Simulation summary

Calculations on a stack of MoS2, WS2 and WS2 (bottom to top) in AbA CaC AbA stacking (sites lettered from the bottom, anions in capitals, strained to a common lattice) with rev-vdW-DF2 (remark: not checked against measurements) yield a VBM relative to the vacuum level above of -5.483 eV and an E_CBM − E_vac (top side) of -4.399 eV. Calculations on CH3CN adsorbed on Ni(111) with rev-vdW-DF2 (remark: this method missed its lab check) yield an energy of adsorption (negative = exothermic) of -1.59 eV and a formation energy referenced to gas-phase CH4, NH3 and H2 of 1.82 eV. With r2SCAN+rVV10, we obtain for Lu-substituted wurtzite GaN (8.33% cation-site substitution) (film orientation (0001), -2% biaxial strain, Ga44Lu4N48 simulation cell, one quasi-random structure) an effective number of nearest neighbors of Ga of 4.0, an average bond length lav of Ga of 1.933 angstrom, an effective number of nearest neighbors of Lu of 4.0, an average bond length lav of Lu of 2.125 angstrom, an effective number of nearest neighbors of N of 3.9 and an average bond length lav of N of 1.941 angstrom. With r2SCAN + T-matrix and Boltzmann transport, we obtain for the point defect P_Al in aluminum nitride (AlN) (defects of charge +2 at 1×10²⁰ cm⁻³, no scattering by free electrons or holes, mean over crystal directions) (remark: this method missed its lab check on dopants that give free carriers; the defect's scattering is probably a little low) a lattice contribution to thermal conductivity at room temperature including boundary scattering with Lb = 20 nm of 31.6 W m-1 K-1, a lattice contribution to thermal conductivity at room temperature including boundary scattering with Lb = 100 nm of 77.5 W m-1 K-1 and a lattice contribution to thermal conductivity at room temperature including boundary scattering with Lb = 1000 nm of 162 W m-1 K-1.